Calculated properties

- MoSi2 (molybdenum disilicide) (space group I4/mmm), vacancy-assisted Sn migration, substituting for Si, as a complex with a vacant Si site: PBEsol on r2SCAN geometries (remark: the same calculation in r2SCAN missed its lab check; may not be converged with the cell's size) activation energy of diffusion at a fixed vacancy concentration 0.34 eV
- amorphous ternary oxide containing indium and zinc in a mole ratio of 1 to 5, Zn atom (bonded to 3 O; to 4 O without the defect; 3.21 Å from the defect) at interstitial H (charge -1; as a hydroxyl; nearest metals Zn at 2.4 Å, Zn at 2.5 Å, Zn at 2.5 Å, Zn at 2.6 Å and Zn at 2.7 Å): LAK on r2SCAN geometries (remark: such values missed their lab check; a learned potential made the glass; metals trap two of the electrons, and in HSE06 such forms are almost never as stable as charge +1; includes a lasting rearrangement of the glass) ⁶⁷Zn C_Q 9.1 MHz
- reactant-complex minimum on the gas-phase potential energy surface for Al(CH3)3 + Si(O)(OSiH3)3 → Al(CH2)(CH3)2 + Si(OH)(OSiH3)3, doublet; second reactant: a molecular model of a non-bridging oxygen, which is an Si-O radical; surface modeled: silica: ωB97X-D3(BJ) entropy relative to the separated reactants at 298 K and 1 bar -188.7 J/(mol K), Al···O separation in the additional bonding contact between the reactants 1.73 Å, Mayer bond order (MBO) of the additional Al–O bond linking the reactants 0.98, Hirshfeld fragment charge (first reactant) 0.34 e, net unpaired spin population on the atoms from the first reactant 0.98
- decomposition of adsorbed CH3C(CH)NC(CH3)(O)O to adsorbed CH3C(CH)N and adsorbed CH3C(O)O on the Cu(111) surface: RPBE//rev-vdW-DF2 (remark: not checked against measurements) surface reaction energy ΔE, each adsorbate in its own cell -1.07 eV
- amorphous Ta2O5 with 4.7 OH per nm², reaction Ru(C6H6)(chd) → Ru(C6H6)* + chd (Ru(C6H6)(chd) = (benzene)(1,3-cyclohexadiene)ruthenium), 1.27 nm² cell: r2SCAN+rVV10 (remark: not checked against measurements; one patch of a glass that a learned potential made; the slab has a lower form) adsorbed-product state energy with respect to the isolated reactants 0.65 eV, E(separated products) − E(separated reactants) 1.25 eV, energy of desorption of the volatile product 0.60 eV
- Rh–Ag pair (neutral atoms, isolated), lowest potential curve found, separated-atom asymptote set to zero: scalar-relativistic ωB97M-V (remark: not checked against measurements) pair interaction energy at an interatomic distance of 2.4 Å -1.598 eV
- S loss from ReS2⁺ to give ReS⁺ in the gas phase: ωB97M-V//ωB97X-D3(BJ) (remark: not checked against measurements; a ground state's spin is unsure) 0 K dissociation energy 4.49 eV
- an isolated pair of neutral Cd and Lu atoms, lowest electronic state found, head-on collision, by centre-of-mass energy: scalar-relativistic LDA (remark: not checked against measurements) classical turning point at 1 eV 2.271 Å, classical turning point at 3 eV 2.073 Å, classical turning point at 10 eV 1.779 Å, classical turning point at 30 eV 1.495 Å, classical turning point at 100 eV 1.201 Å, classical turning point at 300 eV 0.955 Å
- Mo3B2 (space group P4/mbm), r2SCAN-optimized geometry: r2SCAN + Boltzmann transport with a constant mean free path (remark: this method missed its lab check) apparent charge-carrier density from the modulus of the mean Hall constant at 295 K 5.41 ×10²² cm⁻³, Hall mobility per nm of mean free path at 295 K 1.31 cm2/V·s
- monoclinic P21/c ZrO2 with 3.12% cation-site Ca doping and 1.56% of O sites vacant for charge compensation, Zr31CaO63 SQS supercell, one configuration, matched to the polar phase's (001) plane at -3% biaxial strain, own lowest-energy orientation: r2SCAN+rVV10 effective coordination number of Ca 5.8, average length of bonds to Ca 2.246 Å, effective coordination number of Zr 6.5, average length of bonds to Zr 2.112 Å, effective coordination number of O 3.3, average length of bonds to O 2.113 Å
- wurtzite AlN with 25% Sc on the cation sublattice, (0001)-oriented film at 0% biaxial strain, single Al36Sc12N48 special quasirandom structure: DFT (PBEsol) (remark: the same calculation in r2SCAN+rVV10 missed its lab check) square of the thickness-mode electromechanical coupling factor k_t 18.1 %
- CH3C(CH)OH(a) → CH3C(C)OH(a) + H(a) on the Ru(0001) facet: RPBE//rev-vdW-DF2 (remark: not checked against measurements) surface reaction energy ΔE, each adsorbate in its own cell -0.64 eV